ordered In0.6Al0.4P0.8Sb0.2 (space group R3m) by PBEsol → volume 24.9 Å³ per atom
SrLa2O2F4 (space group I4/mmm) by r2SCAN+D3(BJ) → static dielectric constant 80.7
NaCuC2 (sodium copper carbide) (space group P4/mmm) by HSE06 (remark: without LO-TO splitting) → highest zone-center phonon frequency 2043 cm⁻¹
Sr2IrAgC (strontium iridium silver carbide) (space group P4/mmm) by r²SCAN → density 6.912 g/cm³, mean distance to the nearest neighbour 2.545 Å, lattice constant a 5.517 Å, lattice constant c 3.846 Å, mean distance from the Ag site to its 8 nearest neighbours 3.363 Å